DFT results

[HSE06] Mo3MnGa2C2 (space group P3m1, no. 156), neutral nitrogen interstitial, pure-element reservoirs, 32-atom supercell (remark: doubtful: it includes the strain energy of another functional's geometry): defect formation enthalpy ΔH_f = 0.73 eV
[r2SCAN+SOC] V2Mo (space group I4/mmm, no. 139): mean atomic volume = 14.0 A^3/atom
[HSE06] Ca2CoIn8 (space group P4/mmm, no. 123): DOS within ~0.4 eV of E_F = 0.368 states/eV per atom
[r2SCAN] Hf3TiIr12 (space group P4/mmm), neutral Ir vacancy (site 1 of 5), 32-atom cell: mean radial shift ⟨Δr⟩ of the defect's first neighbours (negative if inward) = -0.018 Å, maximum change in position of a host atom = 0.037 Å